interstitial O2 molecule in 10:1:1 amorphous In-Ga-Zn oxide (ratio In:Ga:Zn), site bordering a void, molecular O2 with S = 1 for q = 0, O–In bond length 2.64 Å, other O without metal bonds; DFT-r2SCAN (remark: a learned potential made the glass; not checked against measurements, and a related check on crystals missed; one site in one model; includes a lasting rearrangement of the glass); transition level below conduction band (0/-2): 0.37 eV; transition level below conduction band (-1/-2): 0.46 eV
amorphous In-Ga mixed oxide with a molar In-to-Ga ratio of 3:1, Ga atom (bonded to 4 O; to 5 O without the defect; 2.25 Å from the defect) at an O vacancy holding one H (charge +1; as H on metal; the missing O was bonded to 2 In and 2 Ga; nearest metals Ga at 2.0 Å, In at 2.1 Å, Ga at 2.3 Å, In at 2.7 Å and Ga at 3.3 Å); HSE06 on r2SCAN geometries (remark: such values missed their lab check; a learned potential made the glass); quadrupole coupling C_Q of ⁷¹Ga: 36.7 MHz